compound; symmetry; case; theory; remark; result; measured
VNi5; P-62m, no. 189; -; PBEsol; without LO-TO splitting; highest zone-center phonon frequency 314 cm⁻¹; -
CsCu2F3; Immm, no. 71; -; DD-r2SCANH; -; computed smallest direct gap 3.964 eV; -
PbGe9Si2; P3m1, no. 156; -; PET-MAD-S 1.6 (machine-learned potential); -; lowest optical phonon at the zone centre (negative if imaginary) 27.56 cm⁻¹; -
CdZn3Se3Te; Pmm2, no. 25; -; LDA; -; computed smallest direct gap 0.730 eV; -
Li3CeBi2; P-3m1, no. 164; +1.5% biaxial strain in the (10-10) plane; TASK; -; net magnetic moment 0.17 μB per atom; -
Hg4Te3Se; P-43m; -; r2SCAN; -; volume 34.0 Å³ per atom; -
SrMgCo2Si2; P-3m1, no. 164; -; PBEsol; -; lowest optical phonon at the zone centre (negative if imaginary) 110.8 cm⁻¹; -
Ni2CuSn; I4/mmm, no. 139; -1% biaxial strain in the (001) plane; SCAN+rVV10; -; "density of states within about 0.2 eV of the Fermi level 0.470 states/eV per atom; mean Fermi velocity 5.756 10⁵ m/s; energy relative to the unstrained cell 1.588 meV/atom; mean in-plane stress, positive in tension -2.215 GPa"; -
Zn5InTe; P4/mmm, no. 123; -; MACE-MPA-0 (machine-learned potential); -; lowest optical phonon at the zone centre (negative if imaginary) -37.32 cm⁻¹; -
ordered Ti0.5Hf0.5O2; I41/a, no. 88; -; DD-r2SCANH; -; computed band gap 5.54 eV; Ti0.5Hf0.5O2 (orthorhombic, Pbcn): optical gap = 3.42 eV (film, as deposited, indirect allowed transition, XPS Hf:Ti 0.48:0.52, optical absorption)
W2N; P63/mmc, no. 194; +1.6% biaxial strain in the (0001) plane, other dimensions held; MS2; -; density of states within about 0.2 eV of the Fermi level 0.654 states/eV per atom; -
Ba2CuNiGe6; Amm2, no. 38; at 2 GPa; MACE-MPA-0 (machine-learned potential); -; lowest optical phonon at the zone centre (negative if imaginary) 68.66 cm⁻¹; -
KAg2BiCl6; R-3, no. 148; -; r2SCAN; -; volume 30.9 Å³ per atom; -
BeCu2SnSe4; I-42m, no. 121; on the lattice of BeCu2SnS4; WC; -; density of states within about 0.2 eV of the Fermi level 0.040 states/eV per atom; -
AgPbSb; F-43m, no. 216; -; PET-OMAD-S (machine-learned potential); -; "longitudinal speed of sound in a polycrystal 2.619 km/s; transverse speed of sound in a polycrystal 0.696 km/s; elastic Debye temperature 79.14 K"; -
A15 Nb3Au; -; -0.5% biaxial strain in the (110) plane; PET-MAD-S 1.6 (machine-learned potential); -; "energy relative to the unstrained cell 0.360 meV/atom; mean in-plane stress, positive in tension -0.644 GPa"; -
MgRh3In2; P-3m1; -; MACE-MPA-0 (machine-learned potential); -; volume 16.5 Å³ per atom; -
TiVN; P4/nmm, no. 129; -; HSE06; -; density of states within about 0.2 eV of the Fermi level 0.316 states/eV per atom; -
Sr3Ti2SnO9; P-3m1; -2.4% uniaxial strain along [11-20]; GW (G0W0@r2SCAN); -; computed smallest direct gap 4.562 eV; -
GdVO4; P4/nbm, no. 125; -; HISS; -; computed band gap 4.61 eV; -
Ni3Sn4; C2/m, no. 12; at 5 GPa; r2SCAN-L; -; density of states within about 0.2 eV of the Fermi level 0.392 states/eV per atom; -
TiMoPd; P4/nmm, no. 129; -; r2SCAN; -; formation energy -0.44 eV per atom; -
ordered Si2.5Ge1.5C; R3m, no. 160; at 2 GPa; LDA; -; volume 15.6 Å³ per atom; -
MgMnPt2; Pmmm; at 3 GPa; r2SCAN; -; "density of states within about 0.4 eV of the Fermi level 0.287 states/eV per atom; highest zone-centre vibration of the computed cell 310.4 cm⁻¹; largest spin moment on one atom 4.179 μB"; -